Computed values

The (11-20) surface of ScAgGa (space group P63/mmc) (8.9 Å film) was studied in r²SCAN, where its surface formation energy equals 1.42 J m⁻².
Within mBEEF, a (010) slab of CaTi<sub>2</sub>N<sub>3</sub> (space group Immm) (4.1 Å film) (remark: doubtful: it includes the strain energy of another functional's geometry) is found to have a surface formation energy of 1.26 J m⁻².
A (100) slab of MoPt<sub>3</sub> (space group I4/mmm) (3.9 Å film) was studied in mBEEF (remark: doubtful: it includes the strain energy of another functional's geometry), where its surface formation energy equals 2.40 J m⁻².
Within HISS, a (001) slab of Ir<sub>8</sub>Rh<sub>2</sub>Co (space group C2/m) (11.6 Å film) (remark: doubtful: it includes the strain energy of another functional's geometry) is found to have a surface formation energy of 3.01 J m⁻².